First-principles data

non-crystalline In-Ga oxide of metal composition In:Ga = 1:1, Ga atom (neighbours O at 1.86, 1.92, 1.94, 2.04, 2.10 and 2.21 Å; nearest metal Ga at 2.75 Å), melt-quench model no. 6, without defects
functional: HSE06 ΔSCF on r2SCAN geometries
remark: not checked against measurements; a learned potential made the glass
core-level Ga 2p binding-energy shift (relative to its element's mean in the defect-free film): -0.27 eV

a single Pt adatom on Si(100)-(2×1), with one H on each dimer atom
functional: r2SCAN+rVV10
distance to the nearest Si atom (at the easiest hop's saddle): 2.43 Å
height above the clean surface's outermost atom (at the easiest hop's saddle): -1.44 Å
Bader charge (at the easiest hop's saddle): -1.55 e
magnitude of its Hirshfeld spin moment (at the easiest hop's saddle): 0.00 μB

OH-terminated amorphous InGaZnO4 (6.9 OH nm⁻²), surface O atom (bonded to Ga and In, and to Sn of the adsorbate; 0.4 Å below the adsorbate-free surface's top heavy atom) beside the adsorbed product of the step O-H* + O-Sn(NMe2)3* → (O)2Sn(NMe2)2* + HNMe2 (earlier: Sn(NMe2)4 binds at O-H and loses NMe2 as HNMe2), surface coverage 0.86 nm⁻²
functional: r2SCAN ΔSCF on r2SCAN+rVV10 geometries
remark: its lab check passed, but had no case like this; one small patch, and a learned potential made the glass; the surface is metastable, as it has a lower form; the product may have lower forms
core-level O 1s binding energy (from the vacuum level of the adsorbate-free surface, calibrated to one measured line): 535.11 eV
core-level O 1s binding-energy shift (relative to the substrate's own line): 0.57 eV
initial-state part of the O 1s shift (relative to the substrate's own line): 0.38 eV
final-state (screening) part of the O 1s shift (relative to the substrate's own line): 0.19 eV

bare monoclinic HfO2(001), surface Hf atom (bonded to 4 O, and to 2 F of the adsorbate; 0.8 Å below the adsorbate-free surface's top heavy atom) beside intact adsorbed SiF4, coverage 0.95 per nm²
functional: r2SCAN ΔSCF on r2SCAN+rVV10 geometries
remark: its lab check passed, but had no case like this; the surface is metastable, as it has a lower form; its calibration, in a metal, may not carry over; at best metastable, as a reacted form is lower; a bond of the surface opens; less sure for a transition metal in a compound
core-level Hf 4f7/2 binding energy (from the vacuum level of the adsorbate-free surface, calibrated to one measured line): 22.55 eV

O vacancy with added F near the interface of orthorhombic Hf0.5Zr0.5O2(100) on amorphous SiO2, in orthorhombic Hf0.5Zr0.5O2, 5.9 Å from interface 1
functional: HSE
remark: one site in one model; not checked against measurements
passivation reaction energy (negative if exothermic) exchanging atoms with F2 molecules (Fermi level at mid-gap of orthorhombic Hf0.5Zr0.5O2): -5.28 eV
passivation reaction energy (negative if exothermic) from HF, releasing 1/2 H2 (Fermi level at mid-gap of orthorhombic Hf0.5Zr0.5O2): -2.37 eV

bare Cu(111), N atom (in H3N2; bonded to H and N, and to 2 Cu of the surface) of the adsorbed product of the step N2H4 → NHNH2* + H* (N2H4 dissociates at a bond to H), coverage 1.14 per nm²
functional: RPBE ΔSCF on r2SCAN+rVV10 geometries
remark: not checked against measurements; the product may have lower forms
core-level N 1s binding-energy shift (relative to N bonded to 2 H and N in gaseous N2H4, after adding the adsorbate-free surface's work function): -2.68 eV

B-Nb2O5 (C2/c, no. 15), strontium substituting for niobium (SrNb)
functional: HSE
remark: a charge may not be stable
zero phonon line (electron capture at charge 0): 2.37 eV
relaxation energy (electron capture at charge 0): 1.33 eV
mean phonon energy (electron capture at charge 0): 86 meV
lower bound on the Huang Rhys factor (electron capture at charge 0): 15.6
classical barrier to nonradiative capture (electron capture at charge 0): 0.20 eV
emission peak if radiative (electron capture at charge 0): 1.04 eV

Ru substituting for Cu at the Σ5 (310)[001] symmetric tilt grain boundary in θ-CuAl2, solute coverage 2.2 atoms/nm²
functional: r2SCAN + Landauer transport
remark: this method missed its lab check on pure metals' clean boundaries; may include another fault beside the boundary; the solute hardly binds there; the solute's site lies off the boundary plane; may not be converged
specific resistance added to the clean boundary's: 0.221 fΩ m²
specific resistance: 0.724 fΩ m²
mean electron reflection probability: 40.0 %
Landauer conductance per area: 0.5534 ×10¹⁵ S/m²

cubic Sc2O3 (Ia-3), N on O's site next to a vacancy of Sc, in its lowest form at each charge
functional: HSE
remark: the supercell may bias an open shell's anisotropy; not checked against measurements
change in formation energy at a hydrostatic volume change of -1.5% (charge +1, Fermi level at the valence band top): 10 meV
change in formation energy at a hydrostatic volume change of +1.5% (charge +1, Fermi level at the valence band top): -28 meV
change in formation energy at -2% biaxial strain in the (001) plane in the most favourable orientation (charge +1, Fermi level at the valence band top): -66 meV
change in formation energy at +2% biaxial strain in the (001) plane in the most favourable orientation (charge +1, Fermi level at the valence band top): -50 meV
change in formation energy at -1% strain under uniaxial stress along [110] in the most favourable orientation (charge +1, Fermi level at the valence band top): -40 meV
change in formation energy at +1% strain under uniaxial stress along [110] in the most favourable orientation (charge +1, Fermi level at the valence band top): -12 meV

vacant In site near the interface of Al2O3 with In-terminated InP(001), 0.2 Å into the InP from interface 1, the upper cation-terminated (001) face of InP against Al2O3, site bonded to 3 O + 2 P
functional: HSE
remark: one site in one model; the defect moves or rebonds away from this site; includes a wider rearrangement of the stack; not converged with the cell's size; this method missed its lab check
transition level above valence band of InP (+1/-3): 1.27 eV
transition level below conduction band of InP (+1/-3): 0.05 eV
transition level above valence band of amorphous Al2O3 (+1/-3): 2.99 eV
transition level below conduction band of amorphous Al2O3 (+1/-3): 2.45 eV

bilayer of PtSSe (Se-Pt-S from the bottom) on PtSSe (S-Pt-Se from the bottom) sliding from AbC AbC to AbC BcA stacking, stacking notation starts at the bottom, capitals mark anions
functional: r2SCAN+rVV10
remark: not checked against measurements
peak interlayer shear stress (out of AbC AbC stacking): 389 MPa

wurtzite AlN (P63mc), Si on Al's site next to a vacancy of Al, charge 0, spin 1, about C1 symmetry, nucleus: Al with 4 N at 1.86 to 1.92 Å, 5.03 Å from the atom with the most spin
functional: DD-PBE0 on HSE06 geometries
quadrupole coupling eQVzz/h of ²⁷Al: -3.78 MHz
net spin on the atom (in its Voronoi cell): 0.000 electrons

trigonal Ta2C (P-3m1, no. 164), vacancy-mediated migration of gold, Ta-substitutional, in a pair with V_Ta, rich limits at Δμi = 0 or zero vacancy formation energy, whichever is reached first, without other compounds
functional: optB86b-vdW on r2SCAN geometries
remark: the same calculation in r2SCAN missed its lab check; diffusion in real samples may be far faster
activation energy of diffusion with equilibrium vacancies (Ta-rich): 7.41 eV
activation energy of diffusion with equilibrium vacancies (C-rich): 6.41 eV

an O vacancy near the interface of SiO2 on Si(001) (model 3), 5.7 Å into the amorphous SiO2 from interface 1, total charge 0, reaction: Si-Si + NH3 → Si-NH2 + H-Si
functional: r2SCAN+rVV10
remark: one path at one site in one model; an end point may not be fully relaxed; may include a change elsewhere in the stack; more than one step, with one saddle converged; not checked against measurements
energy of the transition state relative to the neutral site alone and NH3 in the gas: 0.51 eV

Al_3 cluster on monolayer MoTe2, adsorption only, no surface reaction
functional: GGA-PBEsol
remark: the same calculation in r2SCAN+rVV10 missed its lab check; the heaped form may be barely stable, or a saddle
energy of the heaped or upright form less the flat-lying form: 0.28 eV

reaction Rh(MeCp)(chd)* → Rh(cyclo[C(CH2)CHCHCHCH])(chd)* + H* on Rh(111) precovered with 1.3 (MeCp) per nm², 1.57 nm² cell, chd: 1,3-cyclohexadiene
functional: harmonic transition-state theory on r2SCAN+rVV10//rev-vdW-DF2
remark: the same calculation in rev-vdW-DF2 missed its lab check on clean surfaces' barriers; the slab's lower magnetic state isn't used; may be too fast, as any rise to the separated fragments isn't counted
log10 of the forward rate constant in s⁻¹ (200 °C): 10.2
log10 of the forward rate constant in s⁻¹ (300 °C): 10.6
log10 of the forward rate constant in s⁻¹ (400 °C): 10.9